First-principles data

* WNi4Pt5 (P4/mmm): r2SCAN meta-GGA log moment slope with log volume 1.18, hydrostatic bulk modulus 241 GPa
* Rb2RuCl5F (I4mm): r2SCAN+rVV10 hole mass (in the ab plane) 1.9 m_e
* La6PdAu2C (P21/c): r2SCAN meta-GGA volume 29.1 Å³ per atom
* RhPdP (F-43m): r2SCAN meta-GGA electrons per atom (filled shells, Rh 4d) 8.3, band centre from the Fermi level (filled shells, Rh 4d) -3.39 eV, electrons per atom (filled shells, Pd 4d) 9.0, band centre from the Fermi level (filled shells, Pd 4d) -4.43 eV, electrons per atom (filled shells, P 3p) 3.4, band centre from the Fermi level (filled shells, P 3p) -6.13 eV
* RaZn(CO3)F2 (P63/m): r2SCAN meta-GGA electron mass (in the ab plane) 0.47 m_e, electron mass (along c) 0.57 m_e
* BaCa2MgTe4 (Cmcm): r2SCAN+rVV10 field gradient Vzz (Ba) -3.98 ×10²¹ V/m², field gradient's asymmetry (Ba) 0.22, quadrupole coupling size (Ba) 22.7 MHz, highest NQR line (Ba) 11.5 MHz, field gradient Vzz (Ca) 0.95 ×10²¹ V/m², field gradient's asymmetry (Ca) 0.22
* Rb2La2PaS6 (C2/m): HSE06 hybrid DFT calculated band gap 2.04 eV
* BaInAs (Pnma): r2SCAN+rVV10 states at the Fermi level per eV per atom of its element (Ba 5d) 0.063, states at the Fermi level per eV per atom of its element (In 5s) 0.024, states at the Fermi level per eV per atom of its element (In 5p) 0.077, states at the Fermi level per eV per atom of its element (As 4s) 0.010, states at the Fermi level per eV per atom of its element (As 4p) 0.043
* K2LaAcTe4 (P2/m): r2SCAN+rVV10 shifted to the HSE06 gap refractive index at 589 nm (perpendicular to the ab plane) 2.50, refractive index at 589 nm (along b) 2.73, refractive index at 589 nm (along a) 2.73
* Cs5AgBr4 (I4/mmm): r2SCAN + spin-orbit coupling valence spin splitting 0.00 meV, valence spin splitting coefficient α 0.00 eV Å, conduction spin splitting 0.00 meV, conduction spin splitting coefficient α 0.00 eV Å
* Rb2Co2RhS4 (Fmmm): r2SCAN meta-GGA volume 22.7 Å³ per atom
* Ca3Cu3(AsO4)4 (P21/c): r2SCAN meta-GGA electron density of states mass 9.3 m_e, effective density of conduction states at 300 K 7.1e+20 per cm³, distance to the next conduction band of its spin 0.00 eV, distance to the conduction bottom of the other spin 0.02 eV, hole mass 8.0 m_e, hole density of states mass 6.5 m_e